Simulation summary

Sr$_{2}$CuNi$_{2}$ (Immm) | BEEF-vdW | D(E) averaged from about 0.2 eV below to about 0.2 eV above E$_{F}$ 0.479 states/eV per atom
TiCr$_{2}$CN$_{2}$ (P3m1) | BEEF-vdW (remark: doubtful: the cells may be in different spin or electronic states, so their differences needn't come from the stated change) | D(E) averaged from about 0.2 eV below to about 0.2 eV above E$_{F}$ 0.489 states/eV per atom
Ti$_{2}$WIn (P4/mmm), +3% uniaxial strain along [110] | r2SCAN meta-GGA | D(E) averaged from about 0.2 eV below to about 0.2 eV above E$_{F}$ 0.591 states/eV per atom | average Fermi velocity 3.543 10⁵ m/s | ΔE vs. the undeformed cell 9.833 meV/atom | stress along the uniaxial loading direction (positive for tension) 5.984 GPa
W$_{3}$VN$_{4}$ (P3m1) | MGGAC | D(E) averaged from about 0.2 eV below to about 0.2 eV above E$_{F}$ 0.595 states/eV per atom | spin polarization ratio near the Fermi energy 25.65 % | maximum local spin moment 0.877 Bohr magnetons